DFT results

Task: estimate the LDA result for Ag2MgSnS4 (I-42m).
Answer: harmonic average of the effective mass of holes over crystal directions 0.272 m₀

Q: What does r2SCAN give for orthorhombic Cu2ZnHfS4 (Pmn2_1, #31)?
A: The harmonic average of the effective mass of holes over crystal directions is 1.027 m₀.

Task: estimate the HSE06 result for SrNb2O6 (P-31m) (remark: doubtful).
Answer: harmonic average of the effective mass of holes over crystal directions 1.281 m₀

Q: What does optB88-vdW give for monoclinic PbCd2ZnSe4 (Pm, #6)?
A: The harmonic average of the effective mass of holes over crystal directions is 0.614 m₀.